Calculated properties

Formula  Space group  Method  Remark  Result
Ba2CaP2  Ibam  r2SCAN  -  computed direct gap E_g^dir 0.84 eV
Na2CaMgSb2  Pmc21  r2SCAN+rVV10  -  proportion of κ_lat due to interband phonon tunnelling at 300 K (r2SCAN with vdW interactions) 8 %; r2SCAN+vdW average phonon linewidth-to-frequency ratio at 300 K 2.2 %; Λ at κ_cum/κ_L = 0.5 (r2SCAN phonon BTE, 300 K) 16.9 nm; average LTC at 300 K excluding isotope scattering, from r2SCAN Boltzmann transport calculations 1.34 W/m·K; proportion of heat-carrying phonon scattering due to four-phonon interactions in an r2SCAN BTE calculation at 300 K 10 %; lattice contribution to the thermal conductivity at 300 K, maximized over direction (Boltzmann equation, r2SCAN functional) 1.53 W/m·K
Ge3Th5  P6_3/mcm  r2SCAN  -  formation energy -0.6 eV per atom
ThAsPo  P4/nmm  r2SCAN+rVV10  -  magnetization M 0.0 μB/atom
B2NbOs  Amm2  r2SCAN  -  computed E_g 0.0 eV
K2LuS4Sc  P-3m1  a calculation of effective masses (r2SCAN on HSE06's structure, without spin-orbit coupling)  -  direction-averaged hole mass 0.91 m_0; electron effective mass for density of states calculations 2.48 m_0; smallest principal value of the conduction-band effective mass tensor 0.78 m_0; electron effective mass in the heaviest direction 2.81 m_0; vertical energy gap from the conduction band edge to the next band up 0.59 eV; hole density-of-states effective mass 2.35 m_0
Nb5VTe4  P4/mmm  r2SCAN+rVV10  the magnetic order is undecided  highest magnetic moment on any atom 0.37 μB; magnetisation μ_0M 0.00 T; magnitude of the spin polarization at the Fermi level 0.0 %; energy gain of the FM state over the most stable alternative spin configuration -1.2 meV per magnetic atom
TcSi2  I4/mmm  PBE  -  magnetization M 0.0 μB/atom
Li3Pd2Tl  P4/mmm  PBE  -  magnetization M 0.0 μB/atom
Be2Cl6Ra  P1  time-dependent LDA  -  energy of the dominant peak in the electron energy-loss spectrum from time-dependent DFT 22.9 eV
I4PbSn  P2/m  r2SCAN, averaged at 300 K  -  direction-averaged hole mass 1.02 m_0
Cu4Ga3Ta6  Pnma  r2SCAN  -  formation energy -0.2 eV per atom
NaPd2Tl3  P6/mmm  r2SCAN  -  V/N 25 Å³/atom
InTaS2  P-6m2  r2SCAN  -  V/N 21 Å³/atom
BLiO4Si  I-4  HSE06  -  computed direct gap E_g^dir 9.04 eV
Li2BiSbS4  Cm  r2SCAN with spin-orbit coupling  -  r2SCAN+SOC band gap 0.00 eV
ZnZr7  P-6m2  PBEsol  -  smallest principal value of the phonon-limited resistivity tensor at 300 K 126.86 μΩ·cm; ratio of the resistivity along the least conductive direction to that along the most conductive 1.15; phonon-limited electrical resistivity at 77 K from the Ziman formula 24.50 μΩ·cm; temperature coefficient of the phonon-limited resistivity at 300 K 0.35 % per K; Drude scattering time τ at 300 K 5.4 fs; plasma frequency (PBEsol) 2.61 eV
Al2MgSi2  P-3m1  r2SCAN  -  ρ 2.35 g/cm^3; signed distance to the hull of all other phases (positive above) 39 meV/atom; E_coh 3.67 eV per atom; density of states at the Fermi level 0.13 per eV per atom
Li5Pt3Sb3  I-4m2  r2SCAN  -  ρ 8.91 g/cm^3; signed distance to the hull of all other phases (positive above) 4 meV/atom; E_coh 3.68 eV per atom; density of states at the Fermi level 0.33 per eV per atom
KNO  C2/m  HSE06+D3  -  computed E_g 4.0 eV
Be2N2Zr  P-3m1  r2SCAN+rVV10  -  V/N 8 Å³/atom
Cs2F6KLa  Fm-3m  r2SCAN, of the electrons alone, at long wavelengths  -  RI 1.459; birefringence Δn 0.000
CaHNiP  P4/nmm  phonons alone in PBEsol, at 300 K  -  electron λ_mfp(300 K) 4.8 nm
Ge2PdSe2  R-3  r2SCAN+rVV10  -  magnetization M 0.0 μB/atom
GeSbTi  P4/nmm  r2SCAN  -  r2SCAN plasma frequency 4.06 eV; line resistivity at 8 nm linewidth and 300 K (square cross-section, r2SCAN) 37.6 μΩ·cm; phonon contribution to the resistivity at 77 K (Ziman formula, r2SCAN meta-GGA) 3.22 μΩ·cm; phonon-limited (1/ρ)(dρ/dT) at T = 300 K from r2SCAN 0.38 % per K; Drude relaxation time at 300 K (r2SCAN) 11.8 fs; ρ_max/ρ_min over crystal directions in r2SCAN 3.83
H3HfIr  Cmcm  r2SCAN  -  ρ 14.19 g/cm^3; signed distance to the hull of all other phases (positive above) -3 meV/atom; E_coh 4.54 eV per atom; density of states at the Fermi level 0.38 per eV per atom
Ge4MoNb  P4/mmm  r2SCAN  -  V/N 16 Å³/atom
Al2CoHf6  P-62m  r2SCAN  -  magnetization M 0.0 μB/atom
YCuGe  P63/mmc  r2SCAN  -  ρ 6.52 g/cm^3; signed distance to the hull of all other phases (positive above) -61 meV/atom; E_coh 4.74 eV per atom; density of states at the Fermi level 0.29 per eV per atom
Fe5HV3  P4/mmm  r2SCAN  -  V/N 11 Å³/atom
Pd3S8  R-3  r2SCAN, for the best-conducting or the mean polarisation  above a zero of ε1 at 2.25 eV that is too damped to count  lowest plasmon resonance energy (max-conductivity or avg. polarization) 21.16 eV
In3P2SCl  Pmn21  r2SCAN+rVV10  -  V/N 27 Å³/atom